r2SCAN on HSE06 geometries predicts that the Si–C complex (SiHf–CO) in baddeleyite-type hafnium oxide (charge +3, spin 1/2, on the O site with 3 Hf at a mean 2.08 Å, about C1 symmetry, nucleus: Hf with 7 O at 2.02 to 2.32 Å, 3.35 Å from the atom with the most spin) (remark: the isotropic part lacks core polarization) has a ¹⁷⁷Hf isotropic hyperfine parameter a_iso of 9.52 MHz and an axial part (A∥ − A_iso)/2 of the ¹⁷⁷Hf hyperfine tensor of 0.77 MHz.